r2SCAN predicts that Ni-substituting Al at the [001] symmetric tilt Σ5 (310) grain boundary in CsCl-type NiAl (one antisite per 0.78 nm² of boundary area) (remark: not checked against measurements) has a solute binding energy at the most stable site relative to a substitutional site in bulk NiAl, negative if bound of -0.93 eV.